Computed values

Within DFT (PBEsol), yttrium scandium gallium nitride (YScGa2N4) in R3m, no. 160 is found to have a cell volume per atom of 11.1 A^3/atom.
Within LAK, lithium silver fluoride (Li2AgF3) in P-3m1, no. 164 (at a pressure of 4.5 GPa) is found to have a strong-absorption onset (α = 10 μm⁻¹) of 4.474 eV, a reflectance at 589 nm of 6.733 %, an optical constant n at 589 nm of 1.701, a k at 589 nm of 0.000, an optical constant n at 193 nm of 1.614 and a k at 193 nm of 0.601.
As4Te5 in P21/m, no. 11 was studied in HSE06+D3, where its mass per unit volume equals 5.182 g/cm³, its mean nearest-neighbor separation equals 2.569 Å, its length of lattice vector a equals 8.019 Å, its unit cell dimension b equals 8.825 Å, its c-axis lattice parameter equals 8.688 Å and its angle between the a and c axes of the conventional cell equals 102.2 °.
Within GLLB-SC, GaAlIn3PAs4 in C2, no. 5 (under biaxial strain of -4.5% in the (100) plane) is found to have a calculated energy band gap of 1.01 eV.